Computed values

- Ti2CoAuGe2 (space group Pmn2_1), (100) slab, 7.6 Å film: DFT (PBEsol) electron affinity 4.60 eV
- Ta2W3Mo (space group Cmm2), (010) surface, 6.8 Å film: optB88-vdW (remark: doubtful: it includes the strain energy of another functional's geometry) surface energy 3.09 J/m²
- WTaSe2Te2 (space group P3m1), Cl replacing Se (next to 3 W), 1 in 8: PET-OMat-S (machine-learned potential) (remark: doubtful: it includes the strain energy of another functional's geometry) substitution energy 0.55 eV
- SrAlSi (space group P-6m2), Ga replacing Al, 1 in 8: DFT (r2SCAN) density of states within about 0.4 eV of the Fermi level 0.357 states/eV per atom